DFT results

According to transition-state theory on rev-vdW-DF2//r2SCAN+rVV10, tricarbonyl(trimethylenemethane)ruthenium adsorbed on a full inhibitor layer of diethyl sulfide (bound by Et2S → C2H5S* + C2H5*; 2.5 per nm²) on clean ruthenium (0001) surface (1.57 nm² of surface per supercell) (remark: not checked against measurements; with estimated vibrations) has an Arrhenius E_a for molecular desorption at 250 °C of 0.47 eV, a log10 of the molecular desorption rate constant in s⁻¹ at 150 °C of 11.9 and a log10 of the molecular desorption rate constant in s⁻¹ at 250 °C of 13.0. At the transition-state theory on rev-vdW-DF2//r2SCAN+rVV10 level, the reaction Ru(EtCp)2 → C14H17Ru* + H* (by C-H scission, on the surface's metal atoms; Ru(EtCp)2 = bis(ethylcyclopentadienyl)ruthenium) at a full inhibitor layer of butanethiol (bound by BuSH → C4H9S* + ½ H2; 5.3 per nm²) on W(110), with half a layer of O in threefold hollows (2×1) (1.70 nm² cell, gas at 10 Pa) (remark: not checked against measurements; from a constrained structure, not a true saddle; with estimated vibrations) shows an Arrhenius activation energy of the surface reaction starting from the adsorbed state at 250 °C of 6.76 eV, a log10 of the forward rate constant from the adsorbed state (s⁻¹) at 250 °C of -51.6 and a log10 γ (γ = reaction probability per collision) at 250 °C of -65.8. According to transition-state theory on rev-vdW-DF2//r2SCAN+rVV10, the reaction Ru(CO)3(dmbd·H)* + H2 → Ru(CO)2(dmbd·H)(H2)* + CO on TiN(111), with a full layer of O in the places of the next N, and H on one O in three, carrying the product of O-H* + Ru(dmbd)(CO)3 → O-Ru(CO)3(dmbd·H)* (0.93 nm² cell, gas at 10 Pa) (remark: not checked against measurements) has a log10 γ (γ = reaction probability per collision) at 250 °C of -7.1. At the optB88-vdW//r2SCAN+rVV10 level, the reaction SiMe3(NMe2) → SiMe3* + NMe2* (SiMe3(NMe2) = (dimethylamino)trimethylsilane) on OH-terminated wurtzite ZnO(0001) with a bridging hydroxyl density of 5.6 nm⁻² (1.08 nm² of surface per supercell) (remark: r2SCAN+rVV10 missed its lab check on barriers; a lower path may exist; an unconfirmed saddle; the polar slab has an unscreened field; the saddle may be that of another motion) shows a ΔE‡ relative to the separated reactants of -0.30 eV. At the ωB97M-V//r2SCAN+rVV10 level, the reaction O-H* + MoO2Cl2 → O-MoO2Cl* + HCl at a full inhibitor layer of (dimethylamino)dimethyl(3,3,3-trifluoropropyl)silane (bound by SiMe2(C2H4CF3)(NMe2) + H* → SiC5H10F3* + C2H7N; 2.1 per nm²) on amorphous SiO2 with 4.1 OH per nm² (1.45 nm² cell) (remark: not checked against measurements; one patch of a glass that a learned potential made; the slab has a lower form) shows a reaction energy from the separated reactants to the adsorbed products of 0.09 eV and a reaction energy between isolated reactants and isolated products of 0.41 eV. According to transition-state theory on rev-vdW-DF2//r2SCAN+rVV10, the reaction Hf(NMe2)4 → C8H23HfN4* + H* (by C-H scission; Hf(NMe2)4 = tetrakis(dimethylamido)hafnium) at a full inhibitor layer of butanal (bound by butanal → C4H7O* + H*; 3.8 per nm²), less one molecule per cell, on bare C54-TiSi2(001) (1.57 nm² cell, gas at 10 Pa) (remark: not checked against measurements; the inhibitors move aside, over an unknown barrier; the slab has a lower form; with estimated vibrations) has an Arrhenius activation energy of the surface reaction starting from the adsorbed state at 250 °C of 1.16 eV, a log10 of the forward rate constant from the adsorbed state (s⁻¹) at 250 °C of -3.2 and a log10 γ (γ = reaction probability per collision) at 250 °C of -13.8. At the transition-state theory on rev-vdW-DF2//r2SCAN+rVV10 level, the reaction MoO2Cl2 → MoO2Cl* + Cl* at a full inhibitor layer of aniline (bound by aniline → aniline*; 1.3 per nm²), less one molecule per cell, on clean iridium (111) surface (supercell area 1.59 nm², p_gas = 10 Pa) (remark: not checked against measurements; an unconfirmed saddle; the product can fall back, so it assumes a further step that takes 1 s; with estimated vibrations) shows a log10 of the net rate per site in s⁻¹ at 250 °C, ignoring competing reactions of 2.0, a log10 of the net rate per site in s⁻¹ at 400 °C, ignoring competing reactions of 1.7 and a log10 of the net rate per site in s⁻¹ at 550 °C, ignoring competing reactions of 0.1. According to transition-state theory on rev-vdW-DF2//r2SCAN+rVV10, MoO2Cl2 adsorbed on a full inhibitor layer of butanethiol (bound by BuSH → C4H9S* + ½ H2; 5.0 per nm²) on (2×1)-O/Mo(110) with 1/2 ML of O at 3-fold sites (1.82 nm² of surface per supercell) (remark: not checked against measurements; with estimated vibrations) has a log10 of the molecular desorption rate constant in s⁻¹ at 250 °C of 12.2. According to transition-state theory on rev-vdW-DF2//r2SCAN+rVV10, the reaction MoOCl4 → MoCl4* + O* on Si(100)-(2×1), with one NH2 and one H on each dimer, and every NH2 on the same side of the row (1.18 nm² cell, gas at 10 Pa) (remark: this method missed its lab check on sticking probabilities; with estimated vibrations) has a log10(k_−1/s⁻¹) for the reverse step at 250 °C of -7.3 and a log10 γ (γ = reaction probability per collision) at 250 °C of -0.8. According to r2SCAN+rVV10, the reaction Ru(tmm)(CO)3 → RuC7H6O3* (in which the surface's O-H bond parts; Ru(tmm)(CO)3 = tricarbonyl(trimethylenemethane)ruthenium) on hydroxylated monoclinic HfO2(-111), with 2.3 terminal OH and 2.3 bridging OH per nm² (1.31 nm² cell) (remark: this method missed its lab check on barriers) has a ΔE‡ (from the adsorbed state) of 0.66 eV and a ΔE‡ relative to the separated reactants of -0.29 eV. According to optB88-vdW//r2SCAN+rVV10, the reaction Ir(MeCp)(chd) → Ir(MeCp)* + chd (Ir(MeCp)(chd) = (1,3-cyclohexadiene)(methylcyclopentadienyl)iridium) on a-Si₃N₄ with 4.3 NH₂/nm² and 4.3 NH/nm² (1.16 nm² of surface per supercell) (remark: r2SCAN+rVV10 missed its lab check on barriers; a higher saddle may lie on the way; a lower path may exist; its edge-sharing tetrahedra may be unusually reactive; one patch of a glass that a learned potential made; the saddle covers only part of the step; the slab has a lower form) has a ΔE‡ (from the adsorbed state) of 2.93 eV and a ΔE‡ relative to the separated reactants of 1.84 eV. According to ωB97M-V//r2SCAN+rVV10, the reaction Mo(CO)3(cht·H)* + H2 → MoH(CO)3* + cht·H2 on product state of O-H* + Mo(cht)(CO)₃ → O-Mo(CO)₃(cht·H)* on amorphous TiO₂ with 4.1 OH per nm² (1.46 nm² of surface per supercell) (remark: not checked against measurements; one patch of a glass that a learned potential made) has a ΔE‡ (from the adsorbed state) of 1.18 eV, a ΔE‡ relative to the separated reactants of 1.03 eV, a reaction energy from the separated reactants to the adsorbed products of 0.00 eV, a reaction energy between isolated reactants and isolated products of 0.98 eV, an overall energy change from isolated reactants to isolated products (with annealing of the surface) of 0.31 eV and a product desorption energy of 0.98 eV. According to transition-state theory on rev-vdW-DF2//r2SCAN+rVV10, the reaction O-H* + HfCp(NMe2)3 → O-Hf(C5H5)(NMe2)2* + HNMe2 (HfCp(NMe2)3 = (cyclopentadienyl)tris(dimethylamido)hafnium) on hydroxylated hexagonal La2O3(0001), with 10.0 OH per nm² (1.20 nm² cell, gas at 10 Pa) (remark: this method missed its lab check on sticking probabilities; includes a rearrangement of the surface; the slab has a lower form; the surface has many forms, and lower ones may exist) has a log10 of the net rate per site in s⁻¹ at 150 °C, ignoring competing reactions of 3.4, a log10 of the net rate per site in s⁻¹ at 250 °C, ignoring competing reactions of 1.7, a log10 of the net rate per site in s⁻¹ at 350 °C, ignoring competing reactions of 0.6 and a log10 of the net rate per site in s⁻¹ at 450 °C, ignoring competing reactions of -0.3. At the transition-state theory on optB88-vdW//r2SCAN+rVV10 level, the reaction O-H* + MoO2Cl2 → O-MoO2Cl* + HCl at a full inhibitor layer of trimethoxy(propyl)silane (bound by Si(nPr)(OMe)3 + H* → SiC5H13O2* + CH4O; 2.0 per nm²), less one molecule per cell, on amorphous WO₃ slab with a surface OH density of 4.1 per nm², modeling the native oxide on tungsten (supercell area 1.46 nm², p_gas = 10 Pa) (remark: not checked against measurements; one patch of a glass that a learned potential made; the separated products may be too high; with estimated vibrations) shows an Arrhenius activation energy for desorption of the gaseous product at 400 °C of 0.39 eV and a log10 of the rate coefficient for desorption of the gaseous product in s⁻¹ at 400 °C of 12.8. According to r2SCAN+rVV10, the reaction Ge-H* + B2H6 → Ge-B2H5* + H2 on Ge(100)-(2×1), with one H on each dimer atom (1.28 nm² cell) (remark: this method missed its lab check on barriers; a higher saddle may lie on the way; other bonds change too; the saddle may be that of another motion) has a ΔE‡ (from the adsorbed state) of 1.27 eV and a ΔE‡ relative to the separated reactants of 1.07 eV. According to rev-vdW-DF2//r2SCAN+rVV10, tetrakis(dimethylamido)zirconium adsorbed on a full inhibitor layer of butanethiol (bound by BuSH + OH* → C4H9S* + H2O; 3.0 per nm²) on hydroxylated monoclinic ZrO₂(1̄11) with 4.5 bridging OH nm⁻² (1.33 nm² of surface per supercell) (remark: not checked against measurements) has a molecular adsorption energy, E(surface + molecule) − E(surface) − E(molecule) of -0.71 eV. According to transition-state theory on r2SCAN+rVV10, bis(ethylcyclopentadienyl)ruthenium adsorbed on a full inhibitor layer of butylphosphonic acid (bound by BuPO3H2 + OH* → PC4H10O3* + H2O; 3.8 per nm²), less one molecule per cell, on disordered RuO2 layer on Ru(0001), with 3.8 OH per nm² (a model of ruthenium's native oxide) (1.57 nm² cell, gas at 10 Pa) (remark: not checked against measurements; its electronic state is in doubt; one patch of a glass that a learned potential made; the reference layer relaxed to a lower form; with estimated vibrations) has a lg θ_eq for molecular adsorption at 250 °C, with no reactions considered of -6.4. According to transition-state theory on rev-vdW-DF2//r2SCAN+rVV10, HfCl4 adsorbed on a full inhibitor layer of 1-hexene (bound by BuCHCH2 → C6H11* + ½ H2; 2.7 per nm²), less one molecule per cell, on clean copper (111) surface (supercell area 1.48 nm², p_gas = 10 Pa) (remark: not checked against measurements; the inhibitors move aside, over an unknown barrier; with estimated vibrations) has a lg θ_eq for molecular adsorption at 250 °C, with no reactions considered of -2.1. At the r2SCAN+rVV10 level, (dimethylamino)trimethylsilane adsorbed on clean c-TaN(100), distorted (1.54 nm² of surface per supercell) (remark: not checked against measurements; a structure isn't fully relaxed; the ideal slab's distortion is peculiar to this cell) shows a molecular adsorption energy, E(surface + molecule) − E(surface) − E(molecule) of -1.44 eV. At the transition-state theory on rev-vdW-DF2//r2SCAN+rVV10 level, the reaction Ru(EtCp)2 → C14H17Ru* + H* (by C-H scission; Ru(EtCp)2 = bis(ethylcyclopentadienyl)ruthenium) at a full inhibitor layer of aniline (bound by aniline → C6H6N* + H*; 2.7 per nm²), less one molecule per cell, on clean (010) surface of orthorhombic NiSi (Pnma, b < a and b < c) (supercell area 1.13 nm², p_gas = 10 Pa) (remark: not checked against measurements; assumes that the H is carried off; crowded by its periodic images; the slab has a lower form; with estimated vibrations) shows a log10 of the net rate per site in s⁻¹ at 150 °C, ignoring competing reactions of -2.7, a log10 of the net rate per site in s⁻¹ at 250 °C, ignoring competing reactions of -2.4 and a log10 of the net rate per site in s⁻¹ at 350 °C, ignoring competing reactions of -2.2. According to transition-state theory on rev-vdW-DF2//r2SCAN+rVV10, the reaction O-H* + HfCl4 → O-HfCl3* + HCl at a full inhibitor layer of 3-hexyne (bound by hexyne + H* → C6H11*; 2.8 per nm²), less one molecule per cell, on OH-terminated wz-CoO(0001), 5.7 bridge-bonded OH per nm², a model for cobalt's native oxide (supercell area 1.40 nm², p_gas = 10 Pa) (remark: not checked against measurements; from a constrained structure, not a true saddle; the products lie above the transition state; this method nearly closes the oxide's gap; with estimated vibrations) has an Arrhenius activation energy of the surface reaction starting from the adsorbed state at 250 °C of 0.96 eV, a log10 of the forward rate constant from the adsorbed state (s⁻¹) at 250 °C of 3.8 and a log10 γ (γ = reaction probability per collision) at 250 °C of 0.0. At the r2SCAN+rVV10 level, the reaction [C6H5O3P]H* + MoCl5 → [C6H5O3P]MoCl4* + HCl at a full inhibitor layer of phenylphosphonic acid (bound by PhPO3H2 + OH* → PC6H6O3* + H2O; 3.6 per nm²) on amorphous Al₂O₃ with 7.2 OH/nm² (1.11 nm² of surface per supercell) (remark: not checked against measurements; one patch of a glass that a learned potential made; the slab has a lower form) shows a ΔE‡ relative to the separated reactants of 1.11 eV and a ΔE‡ (from the adsorbed state) of 2.06 eV.